Calculated properties

BiSb₃Se₃Te₃ [P1], neutral v_{Sb} center (next to 4 Se and 2 Te), 30-atom cell; r²SCAN; calculated widest band gap in the vicinity of the Fermi level: 0.496 eV; calculated E_gap (HOMO-LUMO): 0.000 eV
YScInN₃ [P3m1], Ba_{Y} center (site 1 of 2), 1 in 6; r²SCAN; calculated widest band gap in the vicinity of the Fermi level: 1.325 eV; calculated E_gap (HOMO-LUMO): 0.000 eV